DFT results

HSE06 ΔSCF gives an In atom (bonded to 5 O at 2.06 to 2.22 Å; 2.2 Å from the defect's centre; 1.0 Å into the amorphous InGa3Zn2O8 from the interface) at an O vacancy (charge +2; 2.5 Å into the amorphous InGa3Zn2O8 from the interface) in a stack of amorphous HfO2 on amorphous InGa3Zn2O8 (remark: atoms' shifts narrowly missed their lab check; one small model of the interface; includes a wider rearrangement of the stack) a ΔBE(In 3d) vs. the interior mean of defect-free amorphous InGa3Zn2O8 of 0.54 eV. LAK ΔSCF on r²SCAN geometries gives an In atom (neighbours O at 2.09, 2.14, 2.14, 2.18 and 2.24 Å; nearest metal In at 3.05 Å; 2.13 Å from the defect) at an O vacancy (charge +2; the missing O was bonded to 2 In and 1 Ga; nearest metals In at 2.1 Å, Ga at 2.5 Å, In at 2.6 Å, In at 3.2 Å and In at 3.3 Å) in non-crystalline In-Ga oxide of metal composition In:Ga = 1:1 (remark: not checked against measurements; a learned potential made the glass; includes a lasting rearrangement of the glass; without the cell's charged background, about 0.2 eV higher per unit of positive charge) a ΔE_B(In 3d) with respect to the pristine-film In average of 0.48 eV.